CO2 (Pbcn), at 1.5 GPa by HSE06+BSE -> Eb^exc of the direct-exciton ground state 4.183 eV, refractive index n at 589 nm with electron-hole interaction 1.555; vs measured: CO2 (solid, Pa-3) at ambient pressure: refractive index 1.41 (at 589 nm)
BaCaZr2O6 (P4/mmm, #123) by G0W0+BSE -> Eb^exc of the direct-exciton ground state 0.601 eV, refractive index n at 589 nm with electron-hole interaction 2.086
calcium hexafluorosilicate (R-3, #148), uniaxially strained by +2% along [0001], zero transverse strain by HSE06+BSE -> Eb^exc of the direct-exciton ground state 2.211 eV, reflectivity at 589 nm 2.857 %, n at 589 nm 1.407, n at 193 nm 1.577, k (193 nm) 0.000
C6H14S5 (C2, #5), external pressure of 3 GPa by HSE06+BSE -> Eb^exc of the direct-exciton ground state 1.425 eV, excitation energy of the lowest-lying bright excitonic state 4.321 eV, refractive index n at 589 nm with electron-hole interaction 1.975
XeF3 (P21/c, #14) by HSE06+BSE -> Eb^exc of the direct-exciton ground state 3.806 eV, excitation energy of the lowest-lying bright excitonic state 3.700 eV
cubic NaTaO3 (Pm-3m) by G0W0+BSE -> Eb^exc of the direct-exciton ground state 0.371 eV, excitation energy of the lowest-lying bright excitonic state 4.075 eV, refractive index n at 589 nm with electron-hole interaction 2.296
CsPbCO3F (P-6m2, #187) by G0W0+BSE -> Eb^exc of the direct-exciton ground state 0.707 eV, refractive index n at 589 nm with electron-hole interaction 1.891
ordered Na0.75Li0.25S (Amm2, #38) by HSE06+BSE -> Eb^exc of the direct-exciton ground state 1.799 eV
BiN2F5 (Immm, #71), -1.5% (100) biaxial strain by G0W0+BSE -> Eb^exc of the direct-exciton ground state 3.596 eV, excitation energy of the lowest-lying bright excitonic state 3.753 eV, refractive index n at 589 nm with electron-hole interaction 1.472
KCO2H (Cmcm, #63), +2% biaxial (100) strain at constant perpendicular cell length by HSE06+BSE -> Eb^exc of the direct-exciton ground state 3.805 eV, excitation energy of the lowest-lying bright excitonic state 5.182 eV, energy at which optical absorption first reaches 10 per micrometre 5.103 eV
SrO2 (Pnma), +0.5% biaxial strain in the (010) plane by HSE06+BSE -> Eb^exc of the direct-exciton ground state 2.740 eV
K2CdTiO4 (I-4), +3.38% shear strain between [001] and [110] by G0W0+BSE -> Eb^exc of the direct-exciton ground state 0.759 eV, excitation energy of the lowest-lying bright excitonic state 4.275 eV, refractive index n at 589 nm with electron-hole interaction 1.941
C7H10N2O2 (P-1, #2), external pressure of 6 GPa by HSE06+BSE -> Eb^exc of the direct-exciton ground state 2.090 eV, excitation energy of the lowest-lying bright excitonic state 4.491 eV, refractive index n at 589 nm with electron-hole interaction 1.866
ordered Sn0.5Si0.5O2 (P63, #173) by HSE06+BSE -> Eb^exc of the direct-exciton ground state 1.662 eV, refractive index n at 589 nm with electron-hole interaction 1.600
HgClI (P21/m, #11) by HSE06+BSE -> Eb^exc of the direct-exciton ground state 0.558 eV
Na2TlNbO4 (I-42m, #121) by HSE06+BSE -> Eb^exc of the direct-exciton ground state 0.642 eV, excitation energy of the lowest-lying bright excitonic state 4.073 eV, refractive index n at 589 nm with electron-hole interaction 2.174